DFT results

Formula & Space group & Case & Method & Remark & Result & lab value \\
\hline
antifluorite Mg2Sn & Fm-3m & - & r2SCANh & - & calculated minimum direct band gap 2.41 eV; density 3.62 g/cm^3 & smallest direct gap 1.2 eV, density 3.53 g/cm³ (298 K) \\
La$_{2}$ZnO$_{2}$(001) slab & I4/mmm & - & r2SCAN meta-GGA & - & work function Φ 3.3 eV & - \\
Ba$_{2}$Si$_{3}$O$_{6}$(TeO$_{3}$)$_{2}$(110) slab & P2$_{1}$3 & - & r2SCAN meta-GGA & - & specific surface energy 0.8 J/m2 & - \\
Ni$_{2}$SnAs & P$\bar{6}$m2 & - & r2SCAN meta-GGA & - & volume 15 Å^3/atom & - \\
Ti$_{2}$W$_{3}$Re$_{2}$Os(10$\bar{1}$1) slab & R$\bar{3}$m & - & r2SCAN meta-GGA & - & work function Φ 3.9 eV & - \\
Te$_{3}$S(11$\bar{2}$1) slab & P3$_{1}$21 & - & r2SCAN+rVV10 & - & specific surface energy 0.3 J/m2 & - \\
YAg$_{3}$ & Pmmn & - & r2SCAN meta-GGA & - & volume 20 Å^3/atom & - \\
IrZnGa$_{2}$ & P4$_{2}$nm & temperature: 300 & Boltzmann equation in r2SCAN & - & κ$_{l}$,avg (300 K, phonon BTE, r2SCAN) 3.91 W/m·K; minimum over directions of the lattice thermal conductivity κ$_{l}$ at 300 K from r2SCAN Boltzmann transport 3.45 W/m·K; anisotropy factor κ$_{lat}$(max)/κ$_{lat}$(min) at T = 300 K from the BTE with the r2SCAN meta-GGA 1.20; mean phonon Γ/ω at 300 K (r2SCAN BTE) 1.60 %; ratio of coherence conductivity κ$_{c}$ to total lattice thermal conductivity κ$_{L}$ at 300 K (BTE with the r2SCAN functional) 5.59 % & - \\
MgGa$_{2}$SiP$_{4}$ & I$\bar{4}$2m & - & HSE06 hybrid DFT & - & calculated minimum direct band gap 2.20 eV; density 3.18 g/cm^3; signed distance to the hull of all other phases (positive above) 17 meV per atom & - \\
YBi$_{7}$Ti$_{6}$O$_{24}$ & P1 & - & r2SCAN meta-GGA & - & compression modulus 89 GPa & - \\
PaMnCSb & P4/nmm & - & r2SCAN meta-GGA & - & volume 20 Å^3/atom & - \\
La$_{3}$Au$_{3}$Bi$_{2}$Sb$_{2}$ & I2$_{1}$3 & temperature: 300 & derived from AMSET without the carriers' screening of phonons (r2SCAN's bands fitted to HSE06's, with spin-orbit coupling), and from the phonons' Boltzmann equation (r2SCAN) & - & figure of merit zT at 900 K and optimal hole doping, with κ$_{l}$ scaled from its 300 K value 2.27 & - \\
Zr2N & P42/mnm & spin-orbit: if heavy & phonons alone in r2SCAN, at 300 K & - & resistivity due to phonon scattering at 300 K, calculated with the r2SCAN functional and any correction for spin-orbit interaction 27.51 micro-ohm cm; electron λ$_{mfp}$ (300 K, r2SCAN, any SOC correction applied) 5.8 nm & - \\
ZnAu$_{2}$SiTe$_{4}$ & I$\bar{4}$2m & - & r2SCAN meta-GGA & - & density 7.04 g/cm^3; cohesive energy 2.89 eV/atom; electronic DOS g(E$_{F}$) 0.005 per eV per atom & - \\
CaCo$_{2}$O$_{4}$(100) slab & P2$_{1}$/m & spin polarization neglected & r2SCAN+rVV10 & - & specific surface energy 2.0 J/m2 & - \\
Sr$_{3}$CaAl$_{2}$Ir$_{2}$SbAsO$_{6}$ & P4mm & - & r2SCAN meta-GGA & - & density 7.07 g/cm^3; signed distance to the hull of all other phases (positive above) 80 meV per atom; cohesive energy 5.57 eV/atom; electronic DOS g(E$_{F}$) 0.18 per eV per atom & - \\
Re$_{4}$FeOs$_{3}$ & P$\bar{6}$m2 & - & Meep, on r2SCAN & - & image contrast of the mask's dense lines 90.8 %; reticle-induced offset in best focus between two pitches 11.2 nm & - \\
V$_{2}$Ru$_{4}$ZnSn & P4/mmm & - & HSE06 hybrid DFT & - & volume 14 Å^3/atom & - \\
Mn$_{3}$GaO$_{6}$ & Ia$\bar{3}$ & - & r2SCAN meta-GGA & - & calculated bandgap 1.1 eV & - \\
ScAsS & P3m1 & - & a calculation of the electrons' pair interaction (RPA screening on LDA's bands) & - & Coulomb parameter μ 0.32 & - \\
Gd5Sc3O12 & P-1 & - & r2SCAN meta-GGA & - & shear modulus G 77 GPa; Young's modulus E 201 GPa & - \\
CoPd$_{2}$Be$_{15}$ & P3m1 & - & r2SCAN meta-GGA & - & compression modulus 154 GPa & - \\
CuZn$_{2}$AlTe$_{4}$ & I$\bar{4}$2m & - & r2SCAN+rVV10 & - & volume 28 Å^3/atom & - \\
Hf2CN & P4/mmm & - & r2SCAN, from the Fermi surface & - & ⟨ħω_p⟩ 6.56 eV & - \\
NaNpSbO$_{6}$ & P312 & - & r2SCAN meta-GGA & - & shear modulus G 27 GPa; Young's modulus E 70 GPa & - \\
MgTi$_{2}$O$_{4}$ & R3m & - & r2SCAN meta-GGA & - & volume 11 Å^3/atom & - \\
ilmenite-type CuVO3 & R-3 & gap: HSE06, wavelength: 240, period: 100, width: 30, height: 150 & r2SCAN+U with the gap of HSE06, with independent particles & - & n (film, λ = 240 nm) 2.46; k (film, λ = 240 nm) 1.58 & - \\
Y$_{4}$Si$_{3}$H$_{4}$Br$_{4}$F$_{10}$ & C2/m & - & r2SCAN meta-GGA & - & volume 18 Å^3/atom & - \\
ordered Sn$_{0.125}$Ge$_{0.875}$B$_{3}$ & Cm & - & HSE06 hybrid DFT & - & calculated bandgap 1.6 eV & - \\
YZn3 & Pnma & (101) surface & r2SCAN meta-GGA & - & specific surface energy 1.3 J/m2 & - \\
TlAuS & Pmma & (010) surface & r2SCAN meta-GGA & - & ionization potential 4.4 eV & - \\
Li$_{6}$Mg$_{3}$CrGe$_{2}$O$_{12}$ & P1 & - & r2SCAN+U & without LO-TO splitting & highest phonon wavenumber at q = 0 (without LO–TO splitting) 802 cm⁻¹ & - \\